{"formula": "Ti(NH)I2* → TiNI2* + H* on N/Ti-terminated TiN(100)", "xc": "rev-vdW-DF2", "remark": "this method missed its lab check", "activation energy from the adsorbed reactant [eV]": 1.23}
{"formula": "*CH3CCH3 → *CH3CCH2 + *H on Al3Ti(110) (Al-terminated)", "xc": "r2SCAN+rVV10//rev-vdW-DF2", "remark": "the same calculation in rev-vdW-DF2 missed its lab check", "activation energy from the adsorbed reactant [eV]": 1.22}
{"formula": "CH2C(C)CH2* dissociation into CH2CC* + CH2* on the nitrogen-terminated (10-11) surface of ε-TaN", "xc": "RPBE//rev-vdW-DF2", "activation energy from the adsorbed reactant [eV]": 1.43}
{"formula": "reaction Co(iPr-dad)2* → Co(CH3CH(CH3)NCHCHNC(CH3)CH3)(iPr-dad)* + H* on Al/Co-terminated CoAl(110)", "case": "iPr-dad: 1,4-diisopropyl-1,4-diazabutadiene", "xc": "RPBE//rev-vdW-DF2", "remark": "the program warned about an electronic state; the reactant is unbound in this method, so this means little", "activation energy from the adsorbed reactant [eV]": 0.38}
{"formula": "SiCl3F* → SiCl2F* + Cl* on Ni/Si-terminated NiSi(111)", "xc": "r2SCAN+rVV10//rev-vdW-DF2", "remark": "the same calculation in rev-vdW-DF2 missed its lab check", "activation energy from the adsorbed reactant [eV]": 0.63, "apparent activation barrier, referenced to the gas-phase reactant [eV]": 0.21}
{"formula": "*SiClN(CH3)2 → *SiN(CH3)2 + *Cl on TaSi2(10-12) (Si-terminated)", "xc": "optB88-vdW//rev-vdW-DF2", "remark": "the same calculation in rev-vdW-DF2 missed its lab check", "activation energy from the adsorbed reactant [eV]": 0.68}
{"formula": "the reaction SiCl2I2* → SiCl2I* + I* on Si-terminated ZrSi2(021) (axes c < a < b)", "xc": "r2SCAN+rVV10//rev-vdW-DF2", "remark": "the same calculation in rev-vdW-DF2 missed its lab check; the saddle is mainly another motion than the bond's breaking; the top lies below the separated reactants or products", "activation energy from the adsorbed reactant [eV]": -0.04, "apparent activation barrier, referenced to the gas-phase reactant [eV]": -0.66}
{"formula": "reaction Ru(CH3C(O)CHC(CH2)O)(acac)2* → Ru(acac)2* + CH3C(O)CHC(CH2)O* on Ru(0001) precovered with 15.7 Si per nm²", "case": "1.59 nm² cell, acac: acetylacetonate", "xc": "optB88-vdW//rev-vdW-DF2", "remark": "the same calculation in rev-vdW-DF2 missed its lab check on clean surfaces' barriers; the search may have missed a lower arrangement of the layer", "activation energy from the adsorbed reactant [eV]": 0.41, "activation energy of the reverse reaction from the separately adsorbed products [eV]": 2.57}
{"formula": "dissociation step *CH2CHCH → *C2H2 + *CH2 on the (111) facet of Cu", "xc": "r2SCAN+rVV10//rev-vdW-DF2", "remark": "the same calculation in rev-vdW-DF2 missed its lab check", "activation energy from the adsorbed reactant [eV]": 1.47}
{"formula": "the reaction cyclo[C(CHCH3)CHCHCHCH]* → cyclo[C(CHCH3)CCHCHCH]* + H* on Si-terminated NiSi2(111)", "xc": "optB88-vdW//rev-vdW-DF2", "remark": "the same calculation in rev-vdW-DF2 missed its lab check", "activation energy from the adsorbed reactant [eV]": 1.73, "apparent activation barrier, referenced to the gas-phase reactant [eV]": -0.50}
{"formula": "reaction Mo(cyclo[CCHCHCHCH])(Cp)* → Mo(Cp)* + cyclo[CCHCHCHCH]* on Si-terminated tetragonal MoSi2(112)", "xc": "optB88-vdW//rev-vdW-DF2", "remark": "the same calculation in rev-vdW-DF2 missed its lab check", "activation energy from the adsorbed reactant [eV]": 0.42}
{"formula": "dissociation step *Co(CH2CHCH2)(CO)2 → *Co(CO)2 + *CH2CHCH2 on the (0001) facet of Co", "xc": "r2SCAN+rVV10//rev-vdW-DF2", "remark": "the same calculation in rev-vdW-DF2 missed its lab check; its magnetic state may differ from rev-vdW-DF2's", "activation energy from the adsorbed reactant [eV]": 0.37}
{"formula": "SiBrCH3* → CH3* + SiBr* on the Si-terminated C49-TiSi2(021) surface (a < c < b)", "xc": "optB88-vdW//rev-vdW-DF2", "remark": "the same calculation in rev-vdW-DF2 missed its lab check", "activation energy from the adsorbed reactant [eV]": 1.37}
{"formula": "reaction chain-C6* → 2 CCC* on Si-terminated IrSi(011) (axes b < a < c)", "case": "chain-C6: a chain of bare carbon atoms", "xc": "RPBE//rev-vdW-DF2", "activation energy from the adsorbed reactant [eV]": 1.69}
{"formula": "dissociation of adsorbed cyclo[C(CH3)CH2CH2CHCHCH] into cyclo[C(CH3)CH2CHCHCHCH]* and H* on Mo(110)", "xc": "rev-vdW-DF2", "remark": "this method missed its lab check", "activation energy from the adsorbed reactant [eV]": 0.26, "apparent activation barrier, referenced to the gas-phase reactant [eV]": -2.35}
{"formula": "reaction Ir(cyclo[CH2CHCHCHCHCH])(EtCp)* → Ir(EtCp)* + cyclo[CH2CHCHCHCHCH]* on Ir(211)", "xc": "optB88-vdW//rev-vdW-DF2", "remark": "the same calculation in rev-vdW-DF2 missed its lab check; close to its periodic image, so may depend on the cell's size; an earlier saddle may be higher", "activation energy from the adsorbed reactant [eV]": 0.07}
{"formula": "reaction Pt(cyclo[C(CH2)CHCHCHCH])* → Pt* + cyclo[C(CH2)CHCHCHCH]* on Si-terminated PtSi(011) (axes b < a < c)", "xc": "rev-vdW-DF2", "remark": "this method missed its lab check; the saddle has no imaginary mode on a rigid slab", "activation energy from the adsorbed reactant [eV]": 0.62}
{"formula": "dissociation of adsorbed CH3CHCH2 into adsorbed CH3CHCH and an adsorbed H atom on Ni-terminated δ-Ni2Si(100) (axes b < a < c)", "xc": "r2SCAN+rVV10//rev-vdW-DF2", "remark": "the same calculation in rev-vdW-DF2 missed its lab check", "activation energy from the adsorbed reactant [eV]": 0.90, "apparent activation barrier, referenced to the gas-phase reactant [eV]": -0.65}
{"formula": "CH2CHN* → CHCHN* + H* on Al/Ni-terminated NiAl(110)", "xc": "rev-vdW-DF2", "remark": "this method missed its lab check", "activation energy from the adsorbed reactant [eV]": 0.76}
{"formula": "*CH3CH2CH2CH → *CH3CH2CH2C + *H on CoSi2(111) (Si-terminated)", "xc": "optB88-vdW//rev-vdW-DF2", "remark": "the same calculation in rev-vdW-DF2 missed its lab check", "activation energy from the adsorbed reactant [eV]": 1.42}
{"formula": "the reaction Si3H8* → SiH3SiHSiH3* + H* on Si-terminated Mo3Si(110)", "xc": "RPBE//rev-vdW-DF2", "remark": "it probably has a faster way to split", "activation energy from the adsorbed reactant [eV]": 0.53, "apparent activation barrier, referenced to the gas-phase reactant [eV]": -0.42}
{"formula": "CH3N(CH)CH3* → CH3N(C)CH3* + H* on Al/Rh-terminated RhAl(110)", "xc": "r2SCAN+rVV10//rev-vdW-DF2", "remark": "the same calculation in rev-vdW-DF2 missed its lab check", "activation energy from the adsorbed reactant [eV]": 0.42}
{"formula": "the reaction CHC* → CH* + C* on Rh(211)", "xc": "r2SCAN+rVV10//rev-vdW-DF2", "remark": "the same calculation in rev-vdW-DF2 missed its lab check; the slab's lower magnetic state isn't used", "activation energy from the adsorbed reactant [eV]": 1.52}
{"formula": "the reaction RuO(OH)* → RuO2* + H* on Ru/Si-terminated CsCl-type RuSi(110)", "xc": "optB88-vdW//rev-vdW-DF2", "remark": "the same calculation in rev-vdW-DF2 missed its lab check", "activation energy from the adsorbed reactant [eV]": 1.11}